Q: What does r²SCAN give for Ba6Pd2Ag in P-31m, no. 162?
A: The crystal density is 4.48 g/cm^3, the energy above the convex hull of competing phases is 17 meV per atom, the E_coh is 2.94 eV per atom and the electronic density of states at the Fermi level N(EF) is 0.58 per eV per atom.

Q: What does r2SCAN+rVV10 give for the (112) face of HfZr2Rh3 in Immm, no. 71?
A: The surface energy σ is 2.15 J/m^2.

Task: estimate the r²SCAN result for Pb5Ta3O12F in P6_3/m, no. 176.
Answer: V/N 17.4 Å3/atom

Q: What does a hydrogen-like model (on r2SCAN's band mass) give for interstitial Mg in ZnIn4P4S in R3m (remark: a hydrogen-like estimate)?
A: The donor level below the CBM is 0.01 eV and the deepest defect level measured from the nearest band edge is 0.04 eV.